DFT results

Task: estimate the r²SCAN result for Ho(SeO3)F (No. 14) (temp. 300 K).
Answer: phonon frequency below which 50% of the heat is carried 50 1/cm and phonon frequency below which 90% of the heat is carried 146 1/cm

Task: estimate the r²SCAN result for Ba2Cu2P2Te2O13 (No. 15) (temp. 300 K).
Answer: phonon frequency below which 50% of the heat is carried 40 1/cm and phonon frequency below which 90% of the heat is carried 179 1/cm